Simulation summary

Within r2SCAN, KTaO3 [Pm-3m] (cubic perovskite structure, in shear on (001) along [110], other stresses relaxed) is found to have a G (small strain) of 107 GPa.

GaN [F-43m, no. 216] ((111)[11-2] shear loading, all other σij = 0) was studied in r2SCAN, where its G (small strain) equals 81 GPa.